Q: What does r²SCAN give for SrMg6Au4 [P-6m2] (remark: metallic, and in good metals electrons carry most of the heat)?
A: The bulk-to-shear modulus ratio is 2.88, the vl is 3.59 km/s, the vt is 1.75 km/s, the vm is 1.97 km/s, the Debye temp. is 212 K and the glass limit of κ_lat is 0.52 W/m·K.

Q: What does r²SCAN give for BaNi2In2 [C2/m] (remark: metallic, and in good metals electrons carry most of the heat)?
A: The bulk-to-shear modulus ratio is 1.96, the vl is 3.41 km/s, the vt is 1.88 km/s, the vm is 2.10 km/s, the Debye temp. is 220 K and the glass limit of κ_lat is 0.50 W/m·K.